Computed values

Formula, Symmetry, Theory, Calculated onset energy in excess of the band gap E_g [eV], Direct absorption edge (α = 10 μm⁻¹) [eV], Direct contribution to the absorption coefficient at 589 nm [per μm], η_max of an ideal 0.5 μm thick solar cell (direct transitions only) [%]
orthorhombic uranyl dibromide, Pnma, r²SCAN shifted to the HSE06 gap with spin–orbit coupling, 0.00, 2.38, 0.00, 16.4